Q: What does r2SCAN molecular dynamics give for one impact of a neutral 5 eV F atom on clean (110) surface of tungsten (incident along the normal, on a line that passes 0.87 Å from W at the top and 0.84 Å from W 2.1 Å below the top, slab at 0 K, depths below the host's highest atom, negative above it) (remark: one trajectory, not a mean)?
A: The kinetic energy of the projectile (at 39 fs) is 8.01 eV, the kinetic energy of the projectile (at 46 fs) is 7.92 eV, the kinetic energy of the projectile (at 75.8 fs) is 6.83 eV, the kinetic energy of the projectile (at 106.2 fs) is 7.26 eV, the kinetic energy of the projectile (at 138.7 fs) is 5.49 eV and the kinetic energy of the projectile (at 177.8 fs) is 2.85 eV.

Q: What does r2SCAN molecular dynamics give for one impact of a neutral 50 eV Xe atom on monoclinic-phase HfO₂(1̄11) without adsorbates (incident along the normal, on a line that passes 0.80 Å from O 1.2 Å below the top and 1.59 Å from Hf 1.2 Å below the top, slab at 0 K, depths below the host's highest atom, negative above it) (remark: one trajectory, not a mean)?
A: The kinetic energy of the projectile (at 1.3 fs) is 50.05 eV, the kinetic energy of the projectile (at 8.9 fs) is 50.08 eV, the kinetic energy of the projectile (at 16.5 fs) is 49.95 eV, the kinetic energy of the projectile (at 24.1 fs) is 48.88 eV, the kinetic energy of the projectile (at 31.8 fs) is 44.02 eV and the kinetic energy of the projectile (at 40.4 fs) is 30.31 eV.

Task: estimate the r2SCAN molecular dynamics result for one impact of a neutral 50 eV Ar atom on bare MgO(100) (incident along the normal, aimed at a point 0.1 Å from the middle of the widest gap between the top atoms, on a line that passes 1.40 Å from O at the top and 1.45 Å from Mg at the top, slab at 0 K, depths below the host's highest atom, negative above it) (remark: the total energy wasn't well conserved; one trajectory, not a mean).
Answer: kinetic energy of the projectile (at 22.9 fs) 22.79 eV, kinetic energy of the projectile (at 30 fs) 12.30 eV, kinetic energy of the projectile (at 109.2 fs) 0.50 eV, kinetic energy of the projectile (at 213.6 fs) 2.43 eV, kinetic energy of the projectile (at 360.5 fs) 0.05 eV and kinetic energy of the projectile (at 486.5 fs) 0.14 eV

Q: What does r2SCAN molecular dynamics give for one impact of a neutral 25 eV Ne atom on rearranged form of amorphous Si3N4 with NH2 and NH (incident along the normal, aimed at a point 0.1 Å from the highest Si atom, on a line that passes 0.60 Å from H 0.7 Å above the top and 0.66 Å from N at the top, slab at 0 K, depths below the host's highest atom, negative above it) (remark: one trajectory, not a mean; a learned potential made the glass)?
A: The kinetic energy of the projectile (at 0.8 fs) is 24.99 eV, the kinetic energy of the projectile (at 5 fs) is 24.95 eV, the kinetic energy of the projectile (at 9.3 fs) is 24.30 eV, the kinetic energy of the projectile (at 13.6 fs) is 19.34 eV, the kinetic energy of the projectile (at 17.8 fs) is 10.59 eV and the kinetic energy of the projectile (at 19.7 fs) is 8.26 eV.

Task: estimate the r2SCAN molecular dynamics result for one impact of a neutral 50 eV Ar atom on Mo(110), with half a layer of O in threefold hollows (2×1) (incident along the normal, aimed at a point 0.1 Å from the middle of the widest gap between the top atoms, on a line that passes 1.57 Å from Mo 0.1 Å below the top and 1.60 Å from Mo 0.1 Å below the top, slab at 0 K, depths below the host's highest atom, negative above it) (remark: one trajectory, not a mean).
Answer: kinetic energy of the projectile (at 0.8 fs) 50.03 eV, kinetic energy of the projectile (at 5 fs) 49.96 eV, kinetic energy of the projectile (at 9.2 fs) 49.56 eV, kinetic energy of the projectile (at 13.4 fs) 48.03 eV, kinetic energy of the projectile (at 17.8 fs) 43.10 eV and kinetic energy of the projectile (at 22.5 fs) 30.84 eV